DFT results

Within r2SCAN, Ti2CN in I41/amd is found to have a bulk modulus K of 281 GPa.

TiPdBe2 in P63/mmc was studied in r2SCAN, where its G-modulus equals 63 GPa and its elastic modulus equals 166 GPa.

Within r2SCAN, KYbSi₂O₆ in C2/c, monoclinic is found to have a volumetric mass density of 4.69 g/cm³, a decomposition energy ΔEd (compound minus competing phases) of -6 meV per atom and a cohesion energy of 5.98 eV/atom.

As measured, AuI (P42/ncm) has a density of 8.25 g/cm³ (tetragonal) and a cohesive energy of 501 kJ/mol, or 2.6 eV per atom (heats of formation). AuI in P42/ncm was studied in r2SCAN+rVV10, where its volumetric mass density equals 8.43 g/cm³, its decomposition energy ΔEd (compound minus competing phases) equals 4 meV per atom and its cohesion energy equals 2.66 eV/atom.

Within PBE, SrMnH₈ in P4₂/nmc, tetragonal is found to have a volume per atom of 8.7 Å³/atom.

Cs₂CuF₆ in I4/mmm, tetragonal was studied in r2SCAN+rVV10, where its net magnetization equals 0.11 Bohr magnetons per atom.

NaTlS₂ in Pna2₁, orthorhombic was studied in r2SCAN, where its volumetric mass density equals 4.27 g/cm³, its decomposition energy ΔEd (compound minus competing phases) equals -6 meV per atom and its cohesion energy equals 2.96 eV/atom.

Sr₂Pb₂MgO₇ in P4̄2₁m, tetragonal (no spin) was studied in r2SCAN, where its volumetric mass density equals 5.79 g/cm³ and its cohesion energy equals 4.50 eV/atom.

CaPtH₆ in F4̄3m, cubic was studied in r2SCAN, where its formation energy from the elements equals -0.48 eV/atom.

Within r2SCAN+rVV10, CsBi₂BS₅ in P2₁/m, monoclinic is found to have a net magnetization of 0.00 Bohr magnetons per atom.

Within HSE06, BaCa₃O₄ in I4/mmm, tetragonal is found to have a formation energy from the elements of -2.76 eV/atom.

Within PBE, ErBi₂O₄Br in P4/mmm, tetragonal (remark: 4f moments left out) is found to have a net magnetization of 0.00 Bohr magnetons per atom.